[r²SCAN] Mo2N (R-3m) (remark: without LO-TO splitting): top optical phonon = 625 cm-1
[GGA-PBEsol] AgIn2AsSe2 (I-4m2) (remark: without LO-TO splitting): top optical phonon = 216 cm-1
[GAM] CrSn4 (Im-3m) (remark: without LO-TO splitting): top optical phonon = 215 cm-1
[MACE-MPA-0 (machine-learned potential)] TiAgF6 (P-1), +0.5% biaxial strain parallel to (001) (remark: without LO-TO splitting): top optical phonon = 601 cm-1
[PET-OMat-S (machine-learned potential)] Zr8In (I4/mmm), lattice fixed to that of Ti8In (remark: without LO-TO splitting): top optical phonon = 245 cm-1
[LDA] As2O2Se (I4/mmm) (remark: without LO-TO splitting): top optical phonon = 461 cm-1
[GGA-PBEsol] Sr2BiF2 (I4/mmm) (remark: without LO-TO splitting): top optical phonon = 301 cm-1
[vdW-DF2] Tl3Cd2Cl7 (I4/mmm) (remark: without LO-TO splitting): top optical phonon = 236 cm-1
[HSE] MoZnB4 (Immm) (remark: without LO-TO splitting): top optical phonon = 937 cm-1
[PET-MAD-S 1.6+D3(BJ) (machine-learned potential)] InGa2Al3Sb6 (P3m1), +2% (11-20) biaxial strain, out-of-plane dimension fixed (remark: without LO-TO splitting): top optical phonon = 312 cm-1
[HSE] BaPdHgGa (R3m) (remark: without LO-TO splitting): top optical phonon = 158 cm-1
[PET-OMat-S (machine-learned potential)] AuInTe4 (C2/m), +1.5% biaxial strain parallel to (001) (remark: without LO-TO splitting): top optical phonon = 175 cm-1